{"compound": "pristine Ru(0001)", "system": "reaction Hf(OtBu)4 → C16H35HfO4* + H* (by C-H scission; Hf(OtBu)4 = tetrakis(tert-butoxo)hafnium) at a full inhibitor layer of acetylacetone (enol) (bound by Hacac → C5H7O2* + ½ H2; 2.5 per nm²), less one molecule per cell,, 1.57 nm² surface unit cell, gas-phase pressure of 10 Pa", "method": "transition-state theory on rev-vdW-DF2//r2SCAN+rVV10", "remark": "not checked against measurements; with estimated vibrations", "base-10 logarithm of the unimolecular rate constant from the adsorbed state in s⁻¹ at 250 °C": 3.2}
{"compound": "amorphous HfO2 surface with an OH density of 6.7 nm⁻²", "system": "reaction [C2H3O2]* + Ru(EtCp)2 → EtCp* + [C2H3O2]Ru(EtCp)* (Ru(EtCp)2 = bis(ethylcyclopentadienyl)ruthenium) at a full inhibitor layer of acetic acid (bound by AcOH + OH* → C2H3O2* + H2O; 6.7 per nm²), less one molecule per cell,, 1.19 nm² surface unit cell, gas-phase pressure of 10 Pa", "method": "transition-state theory on ωB97M-V//r2SCAN+rVV10", "remark": "not checked against measurements; from a constrained structure, not a true saddle; one patch of a glass that a learned potential made; with estimated vibrations", "base-10 logarithm of the unimolecular rate constant from the adsorbed state in s⁻¹ at 250 °C": -32.8}